{"compound": "N2H4 adsorbed on the (111) face of rhodium with an existing adlayer of 1.9 EtCp/nm²", "system": "simulation cell of 1.57 nm² in the surface plane", "method": "optB88-vdW//rev-vdW-DF2", "remark": "the same calculation in rev-vdW-DF2 missed its lab check on clean surfaces; the clean surface's cell may differ in width", "adsorption energy relative to that on the clean surface (positive = destabilized) [eV]": 0.37}